Simulation summary

Formula	Symmetry	Functional	Remark	net magnetization [μB per atom]
WTaSe	No. 129	optB86b-vdW	-	0.00
Ga$_{2}$Bi$_{2}$Te$_{5}$	No. 164	rev-vdW-DF2	-	0.00
HfKCsO$_{3}$	No. 62	r2SCAN	-	0.00
SnCdCs$_{2}$Se$_{4}$	No. 15	r2SCAN+rVV10	-	0.00
Sn$_{2}$ThO$_{6}$	No. 29	r2SCAN	-	0.00
BeSiS$_{3}$	No. 53	r2SCAN	-	0.00
Ca2Hf7O16	R-3	r2SCAN	-	0.00
RaPo	P63/mmc	r2SCAN	-	0.00
Mg$_{49}$Ge$_{17}$Bi$_{6}$Sb$_{4}$	No. 216	r2SCAN	-	0.00
Ba2Ag	R-3m	r2SCAN+rVV10	the magnetic order is undecided	0.08
HgSi$_{18}$C$_{18}$	No. 156	r2SCAN	-	0.00
NiBi2	Fm-3m	optB88-vdW	-	0.00